{"formula": "CsScCdCl6", "sg": "No. 149", "xc": "r²SCAN", "wavenumber of the lowest-lying optical phonon at the Brillouin zone centre (negative if imaginary) [cm⁻¹]": 45.96, "average high-frequency dielectric constant": 2.629, "zero-frequency electronic refractive index (directional average)": 1.621, "extraordinary minus ordinary refractive index": -0.107}
{"formula": "S", "sg": "Cmme", "case": "at 2 GPa", "xc": "PET-OMat-S+D3(BJ) (machine-learned potential)", "remark": "doubtful: it relaxed to a cell whose proportions differ from the given one's by over 8%", "wavenumber of the lowest-lying optical phonon at the Brillouin zone centre (negative if imaginary) [cm⁻¹]": 130.7}
{"formula": "MgSnO3", "sg": "No. 63", "xc": "GGA-PBEsol", "wavenumber of the lowest-lying optical phonon at the Brillouin zone centre (negative if imaginary) [cm⁻¹]": -65.97}
{"formula": "MnFeGa2", "sg": "No. 225", "xc": "PET-OMat-S (machine-learned potential)", "wavenumber of the lowest-lying optical phonon at the Brillouin zone centre (negative if imaginary) [cm⁻¹]": 162.0}
{"formula": "HgZnSSe", "sg": "No. 160", "xc": "PET-MAD-S 1.6 (machine-learned potential)", "wavenumber of the lowest-lying optical phonon at the Brillouin zone centre (negative if imaginary) [cm⁻¹]": 34.20, "mean phonon thermal conductivity κph at a temperature of 300 K [W/m·K]": 1.799, "κ_lat ⊥ c at 300 K [W/m·K]": 2.164, "lattice contribution to the c-axis thermal conductivity at 300 K [W/m·K]": 1.071, "κl,avg (300 K, no isotope scattering) [W/m·K]": 1.825}
{"formula": "YNbO4", "sg": "No. 13", "case": "-2.4% uniaxial strain along [100]", "xc": "r²SCAN", "wavenumber of the lowest-lying optical phonon at the Brillouin zone centre (negative if imaginary) [cm⁻¹]": 131.7}
{"formula": "Ti2PtNiGe2", "sg": "No. 160", "xc": "GGA-PBEsol", "wavenumber of the lowest-lying optical phonon at the Brillouin zone centre (negative if imaginary) [cm⁻¹]": 109.5}
{"formula": "PbBr2", "sg": "No. 225", "xc": "revPBE0", "wavenumber of the lowest-lying optical phonon at the Brillouin zone centre (negative if imaginary) [cm⁻¹]": 32.00}